1. SrBeSbH (P3m1): r²SCAN+rVV10 electron effective mass 0.47 electron masses
2. CsYIn2Br6 (R3, no. 146): hybrid DFT (HSE06) electron effective mass 1.13 electron masses
3. RbLuO2 (P6_3/mmc, no. 194): TASK electron effective mass 0.60 electron masses
4. Mg2SnSiAs4 (I-4, no. 82): DFT-PBEsol electron effective mass 0.10 electron masses
5. ZrSiN2O (Cc): MVS electron effective mass 2.35 electron masses
6. K2Cu2SSe (Amm2, no. 38): r²SCAN+D3(BJ)-ATM electron effective mass 0.37 electron masses
7. RbKNaSb (P6_3mc, no. 186): DFT-PBEsol electron effective mass 0.11 electron masses
8. SnGe5S2Te4 (Cm, no. 8): DFT (r2SCAN) (remark: doubtful) electron effective mass 0.23 electron masses
9. Ti4Ni4In2SbAs (I-4, no. 82): DFT (r2SCAN) (remark: doubtful) electron effective mass 0.69 electron masses
10. Ba2AgAs (R-3m, no. 166): DFT (r2SCAN) electron effective mass 0.34 electron masses
11. AgCuZnSiS4 (I-4, no. 82): DFT-PBEsol electron effective mass 0.19 electron masses
12. Cs2TaSBr5 (I4mm, no. 107): DFT-PBEsol (remark: doubtful) electron effective mass 1.18 electron masses